Simulation summary

Compound & Symmetry & Case & Method & Result \\
\hline
Nb7Au & P4/mmm & at 8 GPa & r²SCAN & volume 17.2 Å³/atom \\
CaMgScWO6 & Cm & - & r²SCAN & mean distance from Ca to its 5 nearest neighbours 2.367 Å; mean distance from Mg to its 5 nearest neighbours 2.145 Å \\
Hg2Mg3ZnS4Se2 & Pm & - & r²SCAN & energy of formation -1.02 eV/atom \\
Mg5ZnO6 & P4/mmm & at 4.5 GPa & GGA-PBEsol & lowest optical phonon at the zone centre (negative if imaginary) 120.8 cm⁻¹; mean lattice thermal conductivity at 300 K 26.09 W/(m K); lattice thermal conductivity across the c axis at 300 K 30.56 W/(m K); lattice thermal conductivity along the c axis at 300 K 17.15 W/(m K); mean lattice thermal conductivity at 300 K with a single isotope of each element 27.76 W/(m K) \\